{"compound": "an O dangling bond (backed by one Si) with added F near the interface of SiO2 on Si0.75Ge0.25(001) strained to Si", "system": "5.4 Å into the amorphous SiO2 from interface 1", "method": "HSE06", "remark": "one site in one model; the site was built around H, so may be tight; a lower structure may be missing; the passivant doesn't stay bonded at the defect; the defect moves or rebonds away from this site; not checked against measurements", "F binding energy (positive if bound) relative to interstitial F 5.3 Å into amorphous SiO₂, Fermi level at the VBM of Si₀.₇₅Ge₀.₂₅ [eV]": -0.38, "F dissociation energy to an interstitial site 5.3 Å into a-SiO₂, midgap EF of Si₀.₇₅Ge₀.₂₅ (positive if bound) [eV]": -0.84, "EB for F relative to F_i 5.3 Å into a-SiO₂ (EF at Si₀.₇₅Ge₀.₂₅ CBM, EB > 0 bound) [eV]": -1.30}